DFT results

Formula; Symmetry; Case; Functional; Result
HgZn2Be2S5; Cmc21; P on S's site; the study of a defect (r2SCAN+rVV10, against HSE06's band edges); formation energy of the defect with the Fermi level at mid-gap, under growth conditions that favour it 1.12 eV
orthorhombic Ga10Si2O19; Cmc2_1, no. 36; point defect F_i; the study of a defect (r2SCAN, against HSE06's band edges, with one trapped carrier's self-interaction removed); "formation energy of the defect with the Fermi level at mid-gap, under growth conditions that favour it 0.55 eV; mid-gap formation enthalpy ΔHf of the F interstitial (Δμ_F = 0 relative to the element) -2.19 eV"
trigonal Na2PbS2; P-3, no. 147; point defect Cl_S; the study of a defect (r2SCAN, against HSE06's band edges); formation energy of the defect with the Fermi level at mid-gap, under growth conditions that favour it 0.16 eV
monoclinic LiMg2CdAlS5; C2, no. 5; point defect Ag_Cd; the study of a defect (r2SCAN+rVV10, against HSE06's band edges, with one trapped carrier's self-interaction removed); formation energy of the defect with the Fermi level at mid-gap, under growth conditions that favour it 0.38 eV
tetragonal AgCuHgSnS4; I-4, no. 82; point defect H_i; the study of a defect (r2SCAN, against HSE06's band edges); formation energy of the defect with the Fermi level at mid-gap, under growth conditions that favour it 0.92 eV
monoclinic Li2HgAl2S5; C2, no. 5; point defect P_S; the study of a defect (r2SCAN, against HSE06's band edges); formation energy of the defect with the Fermi level at mid-gap, under growth conditions that favour it 2.00 eV
Hf2N2Te; P21/m; interstitial H; the study of a defect (r2SCAN+rVV10, against HSE06's band edges); formation energy of the defect with the Fermi level at mid-gap, under growth conditions that favour it 1.63 eV
rhombohedral ordered Ba0.5Sr0.5O; R-3m, no. 166; point defect N_O; the study of a defect (r2SCAN, against HSE06's band edges); formation energy of the defect with the Fermi level at mid-gap, under growth conditions that favour it 1.29 eV